According to transition-state theory on optB88-vdW//r2SCAN+rVV10 (no better than guessing on published processes), the initial uptake of tricarbonyl(2,3-dimethylbutadiene)ruthenium with no inhibitor on Mo(110), with half a layer of O in threefold hollows (2×1) versus methylated amorphous SiO2 (a model of SiOCH), with 2.8 Si-CH3 and 1.4 OH per nm² (precursor at 10 Pa) (remark: r2SCAN+rVV10 missed its lab check on sticking probabilities; first steps on ideal surfaces, not a film's selectivity; one patch of a glass that a learned potential made; the slab may have a lower form; this approach missed its lab check on selectivity; uptake on O-covered Mo may be too high; uptake on SiOCH may be too low) has a log10 of the uptake rate on O-covered Mo over that on SiOCH (150 °C) of 10.5.